the F4̄3m InP(110)/Fddd SrN₆(011) interface was studied in r2SCAN+rVV10 with HSE06 band edges, where its valence band offset of the film with respect to the substrate equals 1.86 eV and its conduction band offset of the film with respect to the substrate equals -1.68 eV. the P4₁2₁2 MgAs₄(100)/P4̄m2 InGaSb₂(100) [zincblende (110)] interface was studied in r2SCAN+rVV10 with HSE06 band edges, where its valence band offset of the film with respect to the substrate equals -0.573 eV and its conduction band offset of the film with respect to the substrate equals 0.717 eV. the F4̄3m AlP(110)/Fm3̄m Na₂O(110) interface, fit 2 was studied in r2SCAN+rVV10 with HSE06 band edges, where its valence band offset of the film with respect to the substrate equals 2.76 eV and its conduction band offset of the film with respect to the substrate equals 1.44 eV. Within r2SCAN+rVV10 with HSE06 band edges, the Pm3̄m Rb₃AuO(110)/P6₃mc AlN(112̄0) interface is found to have a valence band offset of the film with respect to the substrate of 4.03 eV and a conduction band offset of the film with respect to the substrate of -0.644 eV.